Relaxed structures from a DFT study of Ru substituting for W at the (114)[1-10] symmetric tilt grain boundary in C11b WSi2

They can include metastable forms and reference structures, such as a clean host or a free molecule. Learned potentials proposed many of the starting structures, and made any amorphous part.

A slab (RuSi96W47), relaxed in r2SCAN with the first 24 atoms held:
144
Lattice="6.8128 -5.9878 0 6.8128 5.9878 0 0 0 37.21" pbc="T T F"
Si 1.984 0.124 16.901
Si 6.526 0.124 16.901
Si 11.068 0.124 16.901
Si 6.538 -2.527 17.208
Si 4.267 3.461 17.208
Si 8.809 3.461 17.208
W 6.48 -5.102 17.763
W 4.209 0.886 17.763
W 8.751 0.886 17.763
Si 4.564 -1.54 18.155
Si 9.106 -1.54 18.155
Si 6.835 4.448 18.155
Si 7.688 -3.392 19.041
Si 5.416 2.596 19.041
Si 9.958 2.596 19.041
W 2.389 -0.975 19.374
W 6.931 -0.975 19.374
W 11.473 -0.975 19.374
Si 2.749 1.519 19.88
Si 7.291 1.519 19.88
Si 11.833 1.519 19.88
Si 4.812 -1.76 20.519
Si 9.355 -1.76 20.519
Si 7.083 4.228 20.519
Si 6.554 -5.511 6.496
Si 4.283 0.477 6.496
Si 8.825 0.477 6.496
W 2.011 0.802 7.521
W 6.553 0.802 7.521
W 11.095 0.802 7.521
Si 1.989 -1.669 7.926
Si 6.531 -1.669 7.926
Si 11.073 -1.669 7.926
Si 6.547 -4.017 8.267
Si 4.276 1.97 8.267
Si 8.818 1.97 8.267
W 4.269 -0.77 8.922
W 8.811 -0.77 8.922
W 6.54 5.218 8.922
Si 4.272 -3.313 9.293
Si 8.814 -3.313 9.293
Si 6.543 2.674 9.293
Si 1.999 0.069 9.886
Si 6.541 0.069 9.886
Si 11.083 0.069 9.886
W 6.542 -2.484 10.413
W 4.272 3.503 10.413
W 8.813 3.503 10.413
Si 6.542 -5.044 10.832
Si 4.271 0.944 10.832
Si 8.812 0.944 10.832
Si 4.271 -1.64 11.351
Si 8.813 -1.64 11.351
Si 6.542 4.347 11.351
W 8.813 -4.191 11.863
W 6.542 1.797 11.863
W 11.084 1.797 11.863
Si 2 -0.769 12.36
Si 6.542 -0.769 12.36
Si 11.083 -0.769 12.36
Si 6.542 -3.347 12.845
Si 4.271 2.641 12.845
Si 8.813 2.641 12.845
W 4.27 0.079 13.333
W 8.812 0.079 13.333
W 13.354 0.079 13.333
Si 4.269 -2.494 13.857
Si 8.811 -2.494 13.857
Si 6.54 3.494 13.857
Si 2.001 0.923 14.329
Si 6.542 0.923 14.329
Si 11.084 0.923 14.329
W 1.998 -1.629 14.84
W 6.54 -1.629 14.84
W 11.082 -1.629 14.84
Si 6.549 -4.224 15.323
Si 4.278 1.764 15.322
Si 8.82 1.764 15.323
Si 4.258 -0.766 15.773
Si 8.8 -0.766 15.773
Si 6.529 5.222 15.773
W 4.295 -3.345 16.298
W 8.837 -3.345 16.298
W 6.566 2.643 16.298
W 7.211 -5.22 20.923
W 4.939 0.769 20.924
W 9.481 0.769 20.924
Si 7.104 -2.66 21.404
Si 4.833 3.328 21.408
Si 9.376 3.328 21.408
Si 2.623 -0.078 21.881
Si 7.167 -0.075 21.879
Si 11.708 -0.078 21.881
W 4.873 -3.504 22.367
W 9.412 -3.504 22.367
W 7.142 2.485 22.372
Si 4.886 -0.914 22.92
Si 9.432 -0.914 22.92
Si 7.159 5.073 22.924
Si 7.148 -4.358 23.356
Si 4.876 1.634 23.366
Si 9.419 1.635 23.366
W 2.619 -1.787 23.861
W 7.162 -1.784 23.861
W 4.89 4.201 23.861
Si 2.611 0.775 24.378
Si 7.153 0.775 24.372
Si 11.697 0.775 24.378
Si 4.886 -2.638 24.848
Si 9.428 -2.638 24.848
Si 7.158 3.348 24.854
W 0.344 -0.062 25.356
W 4.883 -0.068 25.356
W 9.43 -0.068 25.357
Si 7.157 -3.505 25.822
Si 4.883 2.488 25.87
Si 9.431 2.488 25.87
Si 2.608 -0.918 26.385
Si 7.156 -0.898 26.361
Si 11.705 -0.919 26.385
W 2.603 1.648 26.8
W 7.158 1.636 26.799
W 11.713 1.648 26.799
Si 4.877 -1.788 27.316
Si 9.437 -1.788 27.316
Si 7.157 4.19 27.336
Si 7.157 -5.178 27.915
Si 4.893 0.813 27.915
Si 9.421 0.813 27.916
Ru 7.157 -2.648 28.125
W 4.889 3.371 28.286
W 9.425 3.37 28.287
Si 2.602 0.139 28.968
Si 7.157 0.122 28.999
Si 11.713 0.14 28.969
Si 5.086 -3.506 29.303
Si 9.224 -3.506 29.305
Si 7.16 2.473 29.29
W 4.878 -1.104 29.689
W 9.439 -1.105 29.689
W 7.159 4.939 29.701
Si 7.159 -1.591 30.611
Si 2.623 -1.38 30.722
Si 11.694 -1.384 30.72
